With DFT-r2SCAN, we obtain for Ag2 Al1 Ga1 S4 (I-4) an electronic permittivity by r2SCAN of 5.71.
Calculations on a PdSi(101)/GaAs(110) stack with r²SCAN+rVV10 (remark: this method failed a lab check: work of separation) yield a work of separation of 1.19 J/m².